Computed values

* Zn15PdTe15 (Pmn21): HSE06 calculated bandgap energy 1.52 eV
* LiMgCd3InO6 (Fdd2): HSE06 calculated bandgap energy 1.83 eV
* Pt2ThO6 (P-31m): HSE06 calculated bandgap energy 3.49 eV
* Mg7Be15In2Te24 (P1): HSEsol calculated bandgap energy 1.17 eV
* Ba2MgZnAs2F2 (P-4m2): G0W0 with spin-orbit coupling calculated bandgap energy 2.34 eV
* CaPb2MgTe2O12 (I41md): HSE06 calculated bandgap energy 1.84 eV
* Ca7ZnO8 (P4/mmm): HSEsol calculated bandgap energy 4.37 eV
* Cu6PtO8 (P-1): r2SCAN+U calculated bandgap energy 1.49 eV
* K2AlBrCl4 (Pbcm): HSE06 calculated bandgap energy 4.87 eV
* KMg2InO4 (P2/m): HSE06 calculated bandgap energy 4.21 eV
* Ta27Se8S4 (C2/m): r²SCAN calculated bandgap energy 0.00 eV
* Ba3CaBe4(CN2)2N4 (P4/nbm): r²SCAN calculated bandgap energy 2.31 eV